Simulation summary

Crystal & Space group & Method & Magnetic moment per atom [Bohr magnetons per atom] \\
\hline
potassium palladium telluride K$_{6}$PdTe$_{2}$ & P-62m, no. 189 & r²SCAN & 0.00 \\
Cs3RhCl2F4 & I4/m & r²SCAN+rVV10 & 0.00 \\
wadeite-type K$_{2}$TiSi$_{3}$O$_{9}$ & - & r²SCAN & 0.00 \\
potassium silver chloride K$_{4}$AgCl$_{5}$ & I4, no. 79 & r²SCAN+rVV10 & 0.00 \\
MgSO$_{4}$·H$_{2}$O & C2/c, no. 15 & r²SCAN+rVV10 & 0.00 \\
strontium hafnium sulfide Sr$_{2}$HfS$_{4}$ & I4/mmm, no. 139 & r²SCAN+rVV10 & 0.00 \\
titanium silver oxide Ti$_{3}$Ag$_{3}$O & P4/mmm, no. 123 & r²SCAN & 0.00 \\
YInSiO$_{5}$ & C2/c, no. 15 & r²SCAN & 0.00 \\
scandium iridium cadmium antimonide Sc$_{2}$Ir$_{2}$CdSb$_{2}$ & P-4m2, no. 115 & r²SCAN+rVV10 & 0.00 \\
P$_{2}$O$_{3}$S$_{2}$ & Ccc2, no. 37 & r²SCAN+rVV10 & 0.00 \\
AuGaAl intermetallic & P4/nmm, no. 129 & r²SCAN & 0.00 \\
HgIn$_{3}$ intermetallic & R-3m, no. 166 & r²SCAN & 0.00 \\
LaFeAsO & P4/nmm, no. 129 & r²SCAN & 0.00 \\
Pb(HCO$_{2}$)(OH) & P-1, no. 2 & r²SCAN & 0.00 \\
lead cadmium fluoride PbCdF$_{4}$ & P4/mmm, no. 123 & r²SCAN & 0.00 \\
molybdenum gallium carbide Mo$_{2}$Ga$_{2}$C & P-3m1, no. 164 & r²SCAN & 0.00 \\
YB$_{3}$O$_{6}$ & P1, no. 1 & r²SCAN & 0.00 \\
MgAl2 & Immm & r²SCAN & 0.00 \\
Ca2Ga2As2S & P-3m1 & r²SCAN & 0.00 \\
La$_{2}$Th intermetallic & P-3m1, no. 164 & r²SCAN & 0.00 \\
Na3LuSb2F12 & P3 & r²SCAN & 0.00 \\
Y2ScZrSb2 & P-4m2 & r²SCAN & 0.00 \\
Li3NiMnO5 & C2 & r²SCAN+U & 0.00 \\
thallium hafnium fluoride Tl$_{2}$HfF$_{6}$ & Fm-3m, no. 225 & r²SCAN & 0.00 \\